{"compound": "film of cubic SrTiO3(100) on tetragonal InGaP2(100) [zincblende (110)], lattice match 3", "method": "r²SCAN+rVV10 with HSE06 band edges", "valence offset (film less substrate) [eV]": -1.64, "conduction offset (film less substrate) [eV]": -0.0826}
{"compound": "film of orthorhombic GeAsSe(001) on monoclinic HfZrO4(001) [ferroelectric hafnia (100)]", "method": "r²SCAN+rVV10 with HSE06 band edges", "valence offset (film less substrate) [eV]": 1.86, "conduction offset (film less substrate) [eV]": -1.58}
{"compound": "film of rhombohedral GaF3(10-14) on tetragonal InGaP2(100) [zincblende (110)]", "method": "r²SCAN+rVV10 with HSE06 band edges", "valence offset (film less substrate) [eV]": -5.95, "conduction offset (film less substrate) [eV]": 0.0351}
{"compound": "film of rhombohedral Cr2O3(0001) on cubic CdS(111)B, lattice match 2", "method": "r²SCAN+rVV10 with HSE06 band edges", "valence offset (film less substrate) [eV]": -0.254, "conduction offset (film less substrate) [eV]": 2.18}